DFT results

Crystal; Case; Functional; Remark; Result
silicon(110)–rhodium silicide interface, with segregated As; -; r2SCAN with HSE06 band edges; this method failed its lab check; "n-type Schottky barrier 0.35 eV; p-type Schottky barrier 0.77 eV"
Ru2Si on α-Ga2O3(0001); -; r2SCAN with HSE06 band edges; this method failed its lab check; "n-type Schottky barrier 0.93 eV; p-type Schottky barrier 3.70 eV"
R3m BaTiO3(11-20) on Imma NiFe2O4(100) [spinel (110)]; -; r2SCAN+rVV10 with HSE06 band edges; -; "valence band discontinuity ΔEv (positive if higher in BaTiO₃) -1.07 eV; conduction band discontinuity ΔEc (positive if higher in BaTiO₃) 0.08 eV"
calcium(001)–scandium oxide (110) interface; -; r2SCAN+rVV10 with HSE06 band edges; -; n-type Schottky barrier 0.97 eV
Ga₀.₄₃₇₅In₀.₅₆₂₅As/GaSb₀.₅As₀.₅ interface on a (001) InP substrate; -; HSE06 + SOC; -; "conduction band discontinuity ΔEc (positive if higher in GaSb0.5As0.5) 0.496 eV; valence band discontinuity ΔEv (positive if higher in Ga0.4375In0.5625As) -0.355 eV; theoretical bandgap of Ga0.4375In0.5625As 0.601 eV; theoretical bandgap of GaSb0.5As0.5 0.741 eV"
trigonal AgScSe₂(101̄2) deposited on orthorhombic SrCaGe(001); -; r2SCAN+rVV10 with HSE06 band edges; -; "valence band discontinuity ΔEv (positive if higher in AgScSe₂) -1.09 eV; conduction band discontinuity ΔEc (positive if higher in AgScSe₂) -0.59 eV"
Fm-3m VH2(110) on Pa-3 MgTe2(110); -; r2SCAN+rVV10 with HSE06 band edges; this method failed a lab check: a barrier's change between two metals on one substrate; "n-type Schottky barrier 0.65 eV; p-type Schottky barrier 1.09 eV"
tetragonal tetrapalladium sulfide (100) on rhombohedral calcium hexafluoroplatinate (011̄2); -; r2SCAN+rVV10 with HSE06 band edges; this method failed a lab check: a barrier's change between two metals on one substrate; "n-type Schottky barrier 0.87 eV; p-type Schottky barrier 3.78 eV"
hexagonal tantalum diboride (101̄2) on top of cubic tin telluride (100); -; r2SCAN+rVV10; this method failed a lab check: work of separation; ideal work of separation 2.13 J m-2
silicon(110)–platinum silicide interface, with segregated P; -; DFT (r2SCAN); -; specific interface energy γi 0.51 J m-2
cubic indium arsenide (110) on top of silicon carbide (110) [F4̄3m]; -; r2SCAN+rVV10; -; "ideal work of separation 1.59 J m-2; minimum distance across the interface d_min 2.26 Å; interface dipole (ID) -0.46 eV"
I-42d AgAlS2(101) on Pnma SrSnO3(010); -; r2SCAN+rVV10 with HSE06 band edges; -; "valence band discontinuity ΔEv (positive if higher in AgAlS₂) 1.26 eV; conduction band discontinuity ΔEc (positive if higher in AgAlS₂) 0.88 eV"
gallium nitride (101̄0)–Mg₂Er interface; -; r2SCAN with HSE06 band edges; "this method failed its lab check; 4f levels left out"; "n-type Schottky barrier 0.70 eV; p-type Schottky barrier 2.46 eV"
Zr substituting for Ti at the C49-TiSi₂(010)/Si(001) interface; 1.69×10¹⁴ atoms/cm²; hybrid DFT (HSE06); "the contact is strongly strained; an idealized interface; the same calculation in r2SCAN failed its lab check"; "E(X_Ti, second atomic layer, C49-TiSi₂) − E(main interface site) 0.00 eV; substitutional impurity energy on the Ti site in bulk C49-TiSi₂, relative to the main interface site 0.42 eV"
orthorhombic FeAl₆(001) on β-NaN₃(112̄0); -; r2SCAN+rVV10 with HSE06 band edges; this method failed a lab check: a barrier's change between two metals on one substrate; "n-type Schottky barrier 1.93 eV; p-type Schottky barrier 3.31 eV"
P21/c SrBiO3(010) on F-43m LiAlSi(110); -; r2SCAN+rVV10 with HSE06 band edges; -; "valence band discontinuity ΔEv (positive if higher in SrBiO₃) -0.95 eV; conduction band discontinuity ΔEc (positive if higher in SrBiO₃) -0.33 eV"